When Li4(OH)3Cl [No. 11] is calculated with r2SCAN, the H a-axis RMS displacement at 298 K is 0.195 Å, the √⟨u_b²⟩ of H at 298 K is 0.205 Å, the rms displacement of H along c at 298 K is 0.191 Å, the Cl a-axis RMS displacement at 298 K is 0.155 Å, the √⟨u_b²⟩ of Cl at 298 K is 0.141 Å and the rms displacement of Cl along c at 298 K is 0.129 Å. When BaSnP2Se8 [No. 147] is calculated with r2SCAN+rVV10, the rms displacement of Se along c at 298 K is 0.139 Å and the rms displacement of Se perpendicular to c at 298 K is 0.125 Å. We ran r2SCAN+rVV10 on HfTeSe [No. 12] and found that its Hf a-axis RMS displacement at 298 K is 0.115 Å, its √⟨u_b²⟩ of Hf at 298 K is 0.086 Å, its rms displacement of Hf along c at 298 K is 0.089 Å, its Te a-axis RMS displacement at 298 K is 0.101 Å, its √⟨u_b²⟩ of Te at 298 K is 0.090 Å and its rms displacement of Te along c at 298 K is 0.095 Å. We ran r2SCAN+U on SrNiSi2O6 [No. 15] and found that its Sr a-axis RMS displacement at 298 K is 0.100 Å, its √⟨u_b²⟩ of Sr at 298 K is 0.069 Å, its rms displacement of Sr along c at 298 K is 0.082 Å, its Ni a-axis RMS displacement at 298 K is 0.071 Å, its √⟨u_b²⟩ of Ni at 298 K is 0.070 Å and its rms displacement of Ni along c at 298 K is 0.065 Å. We ran r2SCAN on BaLu2S4 [No. 62] and found that its S a-axis RMS displacement at 298 K is 0.088 Å, its √⟨u_b²⟩ of S at 298 K is 0.083 Å and its rms displacement of S along c at 298 K is 0.089 Å. We ran r2SCAN on Sr3Ga3SbSi2O14 [No. 150] and found that its rms displacement of Sr along c at 298 K is 0.084 Å, its rms displacement of Sr perpendicular to c at 298 K is 0.087 Å, its rms displacement of Ga along c at 298 K is 0.068 Å, its rms displacement of Ga perpendicular to c at 298 K is 0.075 Å, its rms displacement of Sb along c at 298 K is 0.058 Å and its rms displacement of Sb perpendicular to c at 298 K is 0.068 Å. When Sc2CrVO6 [No. 146] is calculated with r2SCAN+U, the rms displacement of Sc along c at 298 K is 0.067 Å, the rms displacement of Sc perpendicular to c at 298 K is 0.063 Å, the rms displacement of Cr along c at 298 K is 0.059 Å, the rms displacement of Cr perpendicular to c at 298 K is 0.056 Å, the rms displacement of V along c at 298 K is 0.061 Å and the rms displacement of V perpendicular to c at 298 K is 0.057 Å. When Y5Si4 [No. 62] is calculated with r2SCAN, the Y a-axis RMS displacement at 298 K is 0.084 Å, the √⟨u_b²⟩ of Y at 298 K is 0.082 Å, the rms displacement of Y along c at 298 K is 0.082 Å, the Si a-axis RMS displacement at 298 K is 0.087 Å, the √⟨u_b²⟩ of Si at 298 K is 0.087 Å and the rms displacement of Si along c at 298 K is 0.086 Å. We ran r2SCAN on TlNdMo2O8 [No. 126] and found that its rms displacement of O along c at 298 K is 0.113 Å and its rms displacement of O perpendicular to c at 298 K is 0.113 Å. We ran r2SCAN+rVV10 on BaLaAgTe2S [No. 63] and found that its S a-axis RMS displacement at 298 K is 0.097 Å, its √⟨u_b²⟩ of S at 298 K is 0.108 Å and its rms displacement of S along c at 298 K is 0.092 Å. When MgTi2O4 [No. 74] is calculated with r2SCAN+U, the O a-axis RMS displacement at 298 K is 0.080 Å, the √⟨u_b²⟩ of O at 298 K is 0.079 Å and the rms displacement of O along c at 298 K is 0.070 Å. When AuSiAs [No. 5] is calculated with r2SCAN, the As a-axis RMS displacement at 298 K is 0.092 Å, the √⟨u_b²⟩ of As at 298 K is 0.073 Å and the rms displacement of As along c at 298 K is 0.069 Å.